compound, case, method, remark, desorption energy of the gaseous reaction product [eV]
In0.5Ga0.5As(110) at zero adsorbate coverage, "etch step *AsH2 + *AsH → *As + AsH3(g) (AsH3 forming from AsH2 and a neighbouring AsH; once the site has reacted with 3 HF), A = 1.46 nm² per surface cell", ωB97M-V//r2SCAN+rVV10, not checked against measurements; a better way to the gas may need less; the alloy is an ordered stand-in, 0.94
Re(0001) with 3.8 F per nm² on its terrace, "etch step *ReF2 + *F → ReF3(g) (the Re is an adatom, and takes F from the terrace), 1.05 nm² cell", RPBE//r2SCAN+rVV10, not checked against measurements; a structure isn't fully relaxed; the open-shell product is less sure, 3.60